With WC, we obtain for a 2D form of TaMoTe4 (remark: doubtful) an electronic density of states near the Fermi level (within about 0.4 eV) of 0.598 states/eV per atom. Calculations on GeHf2N4 in Pm with PET-OMAD-S (machine-learned potential) yield a compression modulus of 133 GPa.